First-principles data

| Crystal | Space group | Case | Theory | Remark | Highest zone-center phonon frequency [cm-1] | experimental value |
|---|---|---|---|---|---|---|
| YTlSe2 | P63/mmc | -1% biaxial strain in the (0001) plane | PBEsol | without LO-TO splitting | 230 | - |
| baddeleyite-type TiO2 | P21/c | -1.5% biaxial strain in the (001) plane | PET-MAD-S 1.6 (machine-learned potential) | without LO-TO splitting | 800 | unstrained TiO2 (rutile, P42/mnm): highest zone-centre phonon = 826 cm⁻¹ (Raman-active B2g mode) |
| ordered In0.6Al0.4N | Imm2 | - | r2SCAN | without LO-TO splitting | 717 | - |
| BiYO2I2 | P4mm | - | HSE06+D3(BJ) | without LO-TO splitting | 490 | - |
| TiTe3 | P21/m | - | HSE06+D3(BJ) | without LO-TO splitting | 283 | - |
| GaIn2Sc2N5 | R-3m | - | MACE-MPA-0 (machine-learned potential) | without LO-TO splitting | 547 | - |
| Pd4ZrMg3 | P4/mmm | - | PET-OMat-S (machine-learned potential) | without LO-TO splitting | 277 | - |
| HSF | P2_12_12_1 | - | optB88-vdW | doubtful: it relaxed to a cell whose proportions differ from the given one's by over 8%; without LO-TO splitting | 2436 | - |
| ZrPtSe3Te | P3m1 | - | HSE06+D3(BJ) | without LO-TO splitting | 269 | - |
| PdSb2 | Pnnm | - | PET-OMAD-S (machine-learned potential) | without LO-TO splitting | 205 | - |
| Zn2Pb2SSe3 | R3m | at the lattice parameters of Hg2Zn2SSe3 | r2SCAN | without LO-TO splitting | 263 | - |
| Al2Co | P-62m | - | PBEsol | without LO-TO splitting | 415 | - |